Compound	Case	Theory	Remark	e²qQ/h of ²⁷Al [MHz]	Voronoi spin population of the atom [electrons]
alpha-Al₂O₃	N replacing O next to N replacing O, charge +2, spin 1, about C1 symmetry, nucleus: Al with 5 O at 1.79 to 1.98 Å and 1 N at 2.25 Å, 2.25 Å from the atom with the most spin	DD-PBE0 on HSE06 geometries	-	4.46	0.027
AlN	C interstitial defect, charge +3, spin 1/2, about C3v symmetry, nucleus: Al with 4 N at 1.86 to 2.01 Å, 2.45 Å from the atom with the most spin, mean of 3 alike	DD-PBE0 on HSE06 geometries	this charge is never the stable one; a lower, rearranged state exists	14.1	0.019